With TASK, we obtain for Be5GeAs2Se4 (P-4m2) a computed band gap of 2.4 eV.
With DD-r²SCANH with spin-orbit coupling, we obtain for BaLa4Si3O13 (P21/m) a computed band gap of 7.5 eV.
With PBEsol, we obtain for BaPt2Au (R-3m) a computed band gap of 0.0 eV.
Calculations on Sc4Ga4Ti7GeNb4Sb4O48 (Cm) with HSE06 yield a computed band gap of 4.0 eV.
With HSE06, we obtain for Tl2PdAs4Se6S2 (Cm) a computed band gap of 1.7 eV.
Calculations on MgBeSi2C3 (P63/mmc) with r²SCANh yield a computed band gap of 2.5 eV.
With GW (G₀W₀@r²SCAN), we obtain for Si3H4 (P3) a computed band gap of 3.2 eV.
Calculations on Mg2BiI (I-42d) with HSE06 yield a computed band gap of 1.5 eV.